Computed values

Compound; Symmetry; Case; Functional; Remark; Result
NH2NH adsorbed on Mo(110); -; -; optB88-vdW//rev-vdW-DF2; the same calculation in rev-vdW-DF2 missed its lab check; formation energy (reference species: NH3(g), H2(g)) -0.40 eV
free pair of neutral potassium and palladium atoms; -; lowest-energy state found, with respect to the isolated atoms; scalar-relativistic MP2; not checked against measurements; "two-body interaction energy at 1.3 Å separation 29.84 eV; two-body interaction energy at 1.4 Å separation 18.58 eV; two-body interaction energy at 1.5 Å separation 11.26 eV; two-body interaction energy at 1.6 Å separation 6.569 eV; two-body interaction energy at 1.8 Å separation 1.816 eV; two-body interaction energy at 2 Å separation 0.104 eV"
diamond cubic Si; Fd-3m; Co on Si's site, charge -1, spin 1, about Cs symmetry, nucleus: Si with 4 Si at 2.34 to 2.36 Å, 3.9 Å from the atom with the most spin; PBEsol on HSE06 geometries; -; Voronoi spin population of the atom 0.028 electrons
AlOF in the amorphous phase; -; reaction Al(py)* + pyridine(g) → Al(py)2* (py = pyridine) at a top Al atom (originally bonded to 4 F and 2 O), reconstructed surface, 1.39 nm² cell; r²SCAN+rVV10; "not checked against measurements; a state may be metastable; crowded by its periodic images; one site of one small amorphous model"; reaction energy of the ligand uptake step 0.75 eV